| Crystal | Space group | Case | experimental value | Theory | Remark | Result |
|---|---|---|---|---|---|---|
| WZ gallium arsenide | - | - | GaAs (F-43m): shear modulus 46.6 GPa, Young's modulus 116 GPa, Poisson's ratio 0.23, Knoop hardness 750 kgf/mm² (50 g load), longitudinal speed of sound 5.24 km/s | PBE | - | shear modulus (Hill average) 38.65 GPa; Young's modulus (Hill average) 95.70 GPa; energy relative to the zinc blende structure 11.69 meV/atom; Poisson's ratio (Hill average) 0.238; Vickers hardness (empirical estimate) 5.836 GPa; longitudinal speed of sound in a polycrystal 4.739 km/s |
| monoclinic Pt4S3Se3Te2 | Pm | ε_[100] = +4.5%, uniaxial | - | LDA | - | density of states within about 0.4 eV of the Fermi level 0.265 states/eV per atom |
| monoclinic HfNb2N3 | C2/m | - | - | SCAN | - | density of states within about 0.4 eV of the Fermi level 0.288 states/eV per atom |
| rhombohedral Sn4PbSTe4 | R3m | - | - | SevenNet-0 (machine-learned potential) | - | lowest optical phonon at the zone centre (negative if imaginary) -44.67 cm⁻¹ |
| rhombohedral PtCoOSe | R3m | (0001) plane strained biaxially by -0.8% | - | PBEsol | - | lattice constant a 3.043 Å; lattice constant c 19.92 Å; density 10.88 g/cm³; mean distance to the nearest neighbour 2.045 Å; shortest distance from Pt to its first shell of neighbours 1.978 Å; longest distance from Pt to its first shell of neighbours 1.978 Å |
| WNbP2Br2 | P-6m2 | -1.6% biaxial strain in the (0001) plane | - | rev-vdW-DF2 | - | volume 19 Å³ per atom |
| rhombohedral TlVC2 | R3m | - | - | PET-OMat-S (machine-learned potential) | - | volume 15 Å³ per atom |
| tetragonal BaPbTi2O6 | I4mm | - | - | PBEsol | - | calculated band gap 2.1 eV |
| SnSi2O6 | C222 | at 4 GPa | - | PW91 | - | electron effective mass 0.64 electron masses |
| TiMoSi2 | Pmm2 | - | - | PBE | - | density of states within about 0.2 eV of the Fermi level 0.470 states/eV per atom; mean Fermi velocity 5.115 10⁵ m/s |
| tetragonal ZrWO5 | I4mm | - | - | PBEsol | - | volume 20 Å³ per atom |
| trigonal MgZn2Se3 | P3m1 | - | - | PBE | - | electron effective mass 0.12 electron masses |
| tetragonal Cs2ClBr | P4/mmm | - | - | HSE06@PBE | - | calculated smallest direct gap 5.577 eV |
| ScInN2 | R-3m | +1.2% biaxial strain in the (0001) plane | - | PET-OMAD-S (machine-learned potential) | without LO-TO splitting | highest zone-center phonon 556 cm⁻¹ |
| orthorhombic W6Ag | Fmmm | (100) plane strained biaxially by -1.6% | - | PBE | doubtful | energy relative to the unstrained cell 10.15 meV/atom |
| monoclinic InAlGaAs3 | Cm | - | - | r2SCAN+D3(BJ) | doubtful: it includes the strain energy of another functional's geometry | formation energy -0.4 eV per atom |
| triclinic SnGeS3Se | P1 | (001) plane strained biaxially by -1.5% | - | r²SCAN | - | electron effective mass 0.37 electron masses |
| tetragonal iron | I4/mmm | +2.25% shear deformation between [100] and [001] | - | MEAM (force field) | doubtful | energy relative to the unstrained cell 1.528 meV/atom; shear stress 1.843 GPa |
| trigonal Ge2Al2Te5 | P-3m1 | (0001) plane strained biaxially by +2.4% | - | rev-vdW-DF2 | doubtful | density of states within about 0.2 eV of the Fermi level 0.104 states/eV per atom |
| Ge2BiSbTe5 | R3m | - | - | rev-vdW-DF2 | - | formation energy -0.1 eV per atom |
| triclinic Rb2KNiF6 | P-1 | - | - | PBE+U | - | magnetic moment 0.3 μB per atom |
| Cu | Fm-3m | - | shear modulus 47 GPa (298 K), Young's modulus 124 GPa (bulk), C11 168 GPa (fcc, single crystal, 298 K), C12 121.4 GPa (cubic, single crystal, 298 K) | PBEsol | - | density of states within about 0.2 eV of the Fermi level 0.298 states/eV per atom; mean Fermi velocity 10.87 10⁵ m/s; shear modulus (Hill average) 61.81 GPa; Young's modulus (Hill average) 165.3 GPa; elastic constant C11 211.8 GPa; elastic constant C12 148.6 GPa |
| hexagonal YRu3AlSi | P6_3/mmc | - | - | PBE | - | density of states within about 0.4 eV of the Fermi level 0.978 states/eV per atom |
| Ba2Fe4S3Se3 | Amm2 | - | - | PBEsol | doubtful | formation energy -0.9 eV per atom |
| LaRu2P2 | I4/mmm | - | - | PBEsol | - | density of states within about 0.2 eV of the Fermi level 0.545 states/eV per atom |
| hexagonal WReSe4 | P-6m2 | - | - | rev-vdW-DF2 | - | volume 20 Å³ per atom |
| Ti3Ni5 | Im-3m | - | - | EAM (force field) | - | shear modulus (Hill average) 36.99 GPa; Young's modulus (Hill average) 101.2 GPa; elastic constant C11 135.4 GPa; elastic constant C12 123.4 GPa; elastic constant C44 96.34 GPa; Poisson's ratio (Hill average) 0.368 |
| monoclinic InGa2Al3N6 | Cm | +1% uniaxial deformation along [001], cell otherwise fixed | - | PET-OMAD-S (machine-learned potential) | - | energy relative to the unstrained cell 1.188 meV/atom; uniaxial stress, positive in tension 3.311 GPa |
| tetragonal hafnium germanate | P-4m2 | - | - | PBEsol | doubtful | hole mass (harmonic mean over directions) 1.634 m_e |
| monoclinic Hf3Nb3C2N4 | C2/m | - | - | PET-OMat-S (machine-learned potential) | - | lowest optical phonon at the zone centre (negative if imaginary) 84.06 cm⁻¹ |
| orthorhombic BaSrTiPbO6 | Pmm2 | (001) plane strained biaxially by +2.4% | - | r²SCAN | - | lattice constant a 5.877 Å; lattice constant b 5.912 Å; lattice constant c 4.167 Å; density 6.607 g/cm³; mean distance to the nearest neighbour 2.127 Å; shortest distance from Ba to its first shell of neighbours 2.877 Å |
| WC-type molybdenum mononitride | P-6m2 | - | - | r²SCAN | without LO-TO splitting | highest zone-center phonon 497 cm⁻¹ |